Calculations on N substituting for O (site 1 of 2) in Pb2SeO4F2 (space group C2/c) (1 in 16) with r²SCAN yield a calculated highest occupied to lowest unoccupied eigenvalue gap of 1.387 eV. Calculations on the (11-20) surface of SrCaSi4 (space group P-3m1) (7.8 Å film) with HSE (remark: doubtful: this k-mesh is coarse for a metal) yield a vacuum work function of 3.46 eV. Calculations on thallium substituting for indium (site 3 of 3) in In3Ga3Se5Te (space group P3m1) (1 in 9) with DD-RSH-CAM yield a calculated width of the largest electronic gap close to EF of 1.283 eV and a calculated highest occupied to lowest unoccupied eigenvalue gap of 1.283 eV. With MACE-MPA-0 (machine-learned potential), we obtain for VFe2Pd2Pt4 (space group Cm) a formation energy from the elements of -0.31 eV per atom. With HISS, we obtain for the (100) surface of Ga3Al2P5 (space group Imm2) (5.8 Å film) a calculated bandgap energy of 1.36 eV. With DFT-LDA, we obtain for LaCu2P2(1 0 0) (space group I4/mmm) (5.8 Å film) an electronic density of states near the Fermi level (within about 0.2 eV) of 0.500 states/eV per atom. With HSE, we obtain for Rh5Pt2(1 0 0) (space group I4/mmm) (4.0 Å film) a vacuum work function of 4.43 eV. With HSE, we obtain for Ca5MgS6(0 1 0) (space group C2/m) (5.9 Å film) a surface energy γ of 1.02 J m⁻². With HSE, we obtain for Sc3Ru2Al(1 0 1) (space group P4/mmm) (6.1 Å film) a calculated bandgap energy of 0.00 eV. With LAK, we obtain for a neutral tin vacancy (site 3 of 4) in ZrSn4S2Se8 (space group P3m1) (45-atom cell, from the pure elements) (remark: doubtful: it includes the strain energy of another functional's geometry) a formation energy E_f of 5.67 eV. With HSE, we obtain for MgLaAg2(10-10) (space group P6_3/mmc) (12.5 Å film) a calculated bandgap energy of 0.00 eV. With HSE, we obtain for neutral fluorine in an interstitial position in glaserite-type K3NaMo2O8 (space group P-3m1) (42-atom cell, from the pure elements) a formation energy E_f of -0.74 eV.